First-principles data

r²SCAN gives trigonal RbTa(PO$_4$)$_2$ (P$\bar{3}$, #147) an electron effective mass in the ab plane of 1.8 m_0.
r²SCAN+rVV10 gives orthorhombic TlGdZnSe$_3$ (Cmcm, #63) an electron effective mass along [100] of 1.2 m_0, an electron m* (∥ b) of 2.6 m_0 and a m$_e$* along c of 3.0 m_0.
r²SCAN predicts that tetragonal Co$_2$MnGe (P4/mmm, #123) has a calculated band gap in the semiconducting spin channel of 1.24 eV.
r²SCAN gives triclinic Li$_6$Rh$_2$O$_7$ (P$\bar{1}$, #2) a formation energy from the elements of -1.64 eV per atom.